compound & space group & theory & states at the Fermi level [per eV per atom] \\
\hline
BaPdIn & P213 & r2SCAN & 0.57 \\
Ta$_{2}$WTe$_{6}$ & C2/m & r2SCAN+rVV10 & 0.24 \\
LaY2Mg6 & P6/mmm & r2SCAN & 0.78 \\
Ba2Rh4InSn & P-3m1 & r2SCAN & 0.42 \\